formula	space group	system	functional	remark	result
GaAlBa	P-6m2	-	vdW-DF2	-	lowest zone-center optical phonon frequency (negative if imaginary) 69.60 cm^-1
GaB2As2Sb	P3m1	-	r²SCAN	-	lowest zone-center optical phonon frequency (negative if imaginary) 70.96 cm^-1
ordered Mg0.5Zn0.5O	R-3m	-2.4% biaxial strain in the (0001) plane, other dimensions held	PBE	-	lowest zone-center optical phonon frequency (negative if imaginary) 171.8 cm^-1; orientationally averaged electronic relative permittivity ε_r,∞ 3.949; direction-averaged n(0) 1.987; refractive index difference n_e − n_o 0.000
ordered Sn0.2Ge0.8O	I4/mmm	-	MACE-MPA-0 (machine-learned potential)	doubtful: it relaxed to a cell whose proportions differ from the given one's by over 8%	lowest zone-center optical phonon frequency (negative if imaginary) -211.2 cm^-1